Calculated properties

| compound | symmetry | case | functional | remark | result |
|---|---|---|---|---|---|
| Al | Fm-3m | in shear on (111) along [1-10], other stresses relaxed | DFT (PBEsol) | the same calculation in r2SCAN missed its lab check; in r2SCAN an instability sets in before the peak | ideal shear strength (first peak of the true stress) 3.80 GPa |
| CoSi2 (cobalt disilicide) | Fm-3m | fluorite structure, (001)[110] shear, other stress components relaxed | r2SCAN meta-GGA | this method missed its lab check; the structure may change to another form before the highest stress; in r2SCAN an instability sets in before the peak | ideal shear strength (first peak of the true stress) 29.3 GPa; ratio of the ideal strength to the shear modulus 0.281 |
| InP | F-43m | ordered alloy with Ga on 1 of 8 In sites, neutral In7GaP8 cell of symmetry F-43m, in shear on (111) along [11-2], other stresses relaxed | DFT (PBEsol) | not checked against measurements; earlier instabilities weren't tested | ideal shear strength (first peak of the true stress) 4.15 GPa; engineering shear strain at the peak stress 31.5 %; change in the ideal shear strength from the pure host's 4.4 % |
| AlN (aluminum nitride) | P6_3mc | ordered substitutional alloy with Ge occupying 1/8 of the Al sites, wurtzite phase, neutral Al7GeN8 cell with P3m1 symmetry, sheared on the (10-10) plane in the [-12-10] direction, all other stresses relaxed to zero | HSE06 on r2SCAN geometries | not checked against measurements; earlier instabilities weren't tested | ideal shear strength (estimated at r2SCAN's peak strain) 17.1 GPa |
| C | Fd-3m | in shear on (001) along [110], other stresses relaxed | DFT (PBEsol) | the same calculation in r2SCAN missed its lab check; in r2SCAN an instability sets in before the peak | ideal shear strength (first peak of the true stress) 96.2 GPa |
| Ga2O3 (gallium(III) oxide) | C2/m | isostructural with β-Ga2O3, a > c > b, 104° between a and c, shear plane (001), shear direction [010], remaining stresses relaxed | HSE06 on r2SCAN geometries | the same calculation in r2SCAN missed its lab check | ideal shear strength (estimated at r2SCAN's peak strain) 3.16 GPa |
| GaAs (gallium arsenide) | F-43m | under (001)[110] shear, all other stress components relaxed | DFT (PBEsol) | the same calculation in r2SCAN missed its lab check | ideal shear strength (first peak of the true stress) 10.3 GPa |
| Si | Fd-3m | in shear on (001) along [110], other stresses relaxed | RPBE | the same calculation in r2SCAN missed its lab check | ideal shear strength (first peak of the true stress) 14.3 GPa |